Calculated properties

Within HISS, N-decorated O vacancy near the interface of amorphous SiO₂ on amorphous InGaZnO₄ (interface model 2) (depth in a-InGaZnO₄ = 2.3 Å, relative to interface 1) (remark: one site in one model; the defect moves or rebonds away from this site; includes a wider rearrangement of the stack; an unsure charge correction; the same calculation in HSE06 missed its lab check) is found to have a thermodynamic charge-state transition energy (+5/+1) measured from the valence band top of amorphous InGaZnO₄ of 2.31 eV.